Simulation summary

Crystal  Space group  Case  Theory  Remark  Result
quartz (SiO2)  P3221, #154  vacancy–vacancy defect pair (V_O–V_O), charge state 0  DFT-r2SCAN  such values missed their lab check  O 1s initial-state CLS (binding-energy scale, perfect-crystal reference) of one atom at a distance of 3.3 Å from the defect centre 0.01 eV; O 1s initial-state CLS (binding-energy scale, perfect-crystal reference) of one atom at a distance of 3.4 Å from the defect centre 0.02 eV; average change in oxygen 1s binding energy from its perfect-crystal value for 2 atoms 3.5 Å from the defect center (initial-state approximation) -0.03 eV; O 1s initial-state CLS (binding-energy scale, perfect-crystal reference) of one atom at a distance of 3.7 Å from the defect centre 0.07 eV; O 1s initial-state CLS (binding-energy scale, perfect-crystal reference) of one atom at a distance of 4.3 Å from the defect centre -0.06 eV; O 1s initial-state CLS (binding-energy scale, perfect-crystal reference) of one atom at a distance of 5.2 Å from the defect centre -0.10 eV
hafnium zirconium oxide (HfZrO4)  Pc, #7  aluminum–vacancy defect pair (Al_Hf–V_O), -1 charge state, polar o-phase, Hf and Zr ordered on alternate (001) planes, O site with O–Hf = 2.13–2.25 Å (×2) and O–Zr = 2.13–2.26 Å (×2)  DFT-r2SCAN  such values missed their lab check  O 1s initial-state CLS (binding-energy scale, perfect-crystal reference) of one atom at a distance of 3.0 Å from the defect centre -0.30 eV; O 1s initial-state CLS (binding-energy scale, perfect-crystal reference) of one atom at a distance of 3.1 Å from the defect centre -0.14 eV; O 1s initial-state CLS (binding-energy scale, perfect-crystal reference) of one atom at a distance of 3.3 Å from the defect centre -0.01 eV; O 1s initial-state CLS (binding-energy scale, perfect-crystal reference) of one atom at a distance of 3.7 Å from the defect centre -0.08 eV; O 1s initial-state CLS (binding-energy scale, perfect-crystal reference) of one atom at a distance of 4.3 Å from the defect centre -0.23 eV
monoclinic ZrO2  -  chlorine–vacancy defect pair (Cl_O–V_O), defect charge +3, O site with CN = 3, host d(O–Zr) = 2.05–2.16 Å  DFT-r2SCAN  such values missed their lab check  initial-state O 1s ΔBE referenced to the defect-free host (1 atom, distance to defect center 3.6 Å, algebraic minimum over 2 nonequivalent sites at that distance) 0.67 eV; initial-state ΔEB(O 1s) w.r.t. perfect crystal (one atom at r = 3.6 Å from defect center, higher-valued of 2 site types at this r) 0.92 eV; O 1s initial-state CLS (binding-energy scale, perfect-crystal reference) of one atom at a distance of 3.7 Å from the defect centre 0.68 eV; O 1s initial-state CLS (binding-energy scale, perfect-crystal reference) of one atom at a distance of 3.8 Å from the defect centre 0.64 eV; O 1s initial-state CLS (binding-energy scale, perfect-crystal reference) of one atom at a distance of 4.0 Å from the defect centre 0.84 eV; O 1s initial-state CLS (binding-energy scale, perfect-crystal reference) of one atom at a distance of 4.1 Å from the defect centre 0.46 eV
InGaZnO4  P2/m  Ga on Zn's site next to Li on Zn's site, Ga and Zn ordered in rows, charge 0  DFT-r2SCAN  such values missed their lab check  O 1s initial-state CLS (binding-energy scale, perfect-crystal reference) of one atom at a distance of 4.2 Å from the defect centre 0.18 eV